Calculated properties

[r2SCAN] trigonal Hg3BeMg2Te6 (space group P3m1, #156), using the Mg2BeCd3Te6 cell parameters: average nearest-neighbor distance = 2.727 angstrom, average distance from the Hg site to its 4 nearest neighbors = 2.814 angstrom
[rVV10] rhombohedral GeSbSe3 (space group R-3, #148), using the SiSbSe3 cell parameters: average nearest-neighbor distance = 2.529 angstrom, average distance from the Ge site to its 4 nearest neighbors = 2.426 angstrom
[r2SCAN] orthorhombic V2Zr2C3Si (space group Imm2, #44), using the Zr2Ta2C3Si cell parameters: average nearest-neighbor distance = 2.135 angstrom, average distance from the V site to its 6 nearest neighbors = 2.352 angstrom
[r2SCAN] MgMoN2 (space group P63/mmc), +1.6% uniaxial strain along [11-20], other dimensions held: average nearest-neighbor distance = 2.126 angstrom, smallest first-neighbour distance of nitrogen = 2.118 angstrom, maximum distance from N to its first-shell neighbors = 2.165 angstrom
[r2SCAN] monoclinic Al3GaN3P (space group Cm, #8), +3% biaxial strain in (010), no Poisson relaxation: average nearest-neighbor distance = 1.990 angstrom, smallest first-neighbour distance of phosphorus = 2.240 angstrom, maximum distance from P to its first-shell neighbors = 2.295 angstrom
[r2SCAN+rVV10] monoclinic Sn3O4 (space group P21/c, #14), under uniaxial strain of +2% in the [001] direction, other dimensions fixed: average nearest-neighbor distance = 2.073 angstrom, smallest first-neighbour distance of oxygen = 2.068 angstrom, maximum distance from O to its first-shell neighbors = 2.119 angstrom
[HSE06] rhombohedral Zn5Mg2S7 (space group R3m, #160), using the Mg2Cd5S7 cell parameters: average nearest-neighbor distance = 2.490 angstrom, average distance from the Zn site to its 4 nearest neighbors = 2.504 angstrom
[r2SCAN] cubic Mo3V (space group Fm-3m, #225), using the VCr3 cell parameters: average nearest-neighbor distance = 2.473 angstrom, average distance from the Mo site to its 8 nearest neighbors = 2.473 angstrom